{"compound": "Ag3AsO4", "space_group": "P-43n, cubic", "system": "Na-on-As substitution, site fraction 1/4", "method": "r²SCAN+SOC", "substitution energy E_sub [eV]": 5.18}
{"compound": "Ti2V2GaS8", "space_group": "Imm2, orthorhombic", "system": "(110) slab, 9.7 Å thick", "method": "DFT (PBEsol)", "electronic density of states near the Fermi level (within about 0.2 eV) [states/eV per atom]": 0.394, "spin polarisation in the vicinity of the Fermi level [%]": -35.42, "largest atomic spin magnetic moment [μB]": 1.190}
{"compound": "Ge3N4", "space_group": "P31c", "system": "Co substituting for Ge (site 1 of 2), 1 in 12", "method": "DFT (r2SCAN)", "total spin magnetic moment of the cell [μB]": 5, "largest atomic spin magnetic moment [μB]": 2.917}
{"compound": "Ti3Si5C8", "space_group": "Pm, monoclinic", "system": "N-on-C substitution (site 3 of 8), site fraction 1/16", "method": "DFT (r2SCAN)", "a-axis lattice constant [Å]": 5.480, "unit-cell edge length b [Å]": 3.158, "unit-cell edge length c [Å]": 10.42, "average of the 4 shortest interatomic distances from the doping site [Å]": 1.928, "per-atom volume change ΔV/V_0 [%]": -0.710}
{"compound": "LaY3O6", "space_group": "R3, rhombohedral", "system": "Hf-on-La substitution, site fraction 1/4", "method": "DFT (r2SCAN)", "substitution energy E_sub [eV]": 2.08}
{"compound": "IrRh2Al3", "space_group": "P4/mmm, tetragonal", "method": "DFT (r2SCAN)", "average volume per atom [Å^3/atom]": 13.3}
{"compound": "Zr4N", "space_group": "Cmce, orthorhombic", "system": "(110) slab, 11.1 Å thick", "method": "r²SCAN+rVV10", "workfunction [eV]": 3.13}
{"compound": "GaI2", "space_group": "C2/m, monoclinic", "method": "vdW-DF-cx", "theoretical largest gap near E_F [eV]": 1.101, "theoretical occupied-unoccupied gap [eV]": 1.101}
{"compound": "BaSnS3", "space_group": "Pnma, orthorhombic", "system": "(001) slab, 7.3 Å thick", "method": "DFT (PBEsol)", "conduction band minimum below the vacuum level [eV]": 3.67}
{"compound": "IrIn2", "space_group": "I4/mcm", "system": "(101) surface, 8.5 Å film", "method": "DFT (r2SCAN)", "workfunction [eV]": 4.51}
{"compound": "MgCoGe", "space_group": "P4/nmm, tetragonal", "system": "(100) slab, 5.8 Å thick", "method": "MACE-MPA-0 (machine-learned potential)", "surface energy per unit area [J/m2]": 1.22}
{"compound": "Ta2VC2", "space_group": "R-3m, rhombohedral", "system": "(11-20) slab, 9.2 Å thick", "method": "DFT (r2SCAN)", "workfunction [eV]": 3.54}
{"compound": "TiTaSn", "system": "film, in (001) orientation,, film thickness ~7 Å", "method": "DFT (r2SCAN)", "electronic density of states near the Fermi level (within about 0.2 eV) [states/eV per atom]": 0.713}
{"compound": "Hf4CoAg", "space_group": "P4/mmm, tetragonal", "system": "(110) slab, 4.5 Å thick", "method": "DFT (r2SCAN)", "remark": "doubtful", "workfunction [eV]": 3.92}
{"compound": "TiWN", "space_group": "I41md, tetragonal", "system": "(110) slab, 8.9 Å thick", "method": "rev-vdW-DF2", "remark": "doubtful: it includes the strain energy of another functional's geometry", "surface energy per unit area [J/m2]": 3.26}
{"compound": "ZrTiMo2C4", "space_group": "C2/m, monoclinic", "method": "r²SCAN-L", "electronic density of states near the Fermi level (within about 0.2 eV) [states/eV per atom]": 0.337}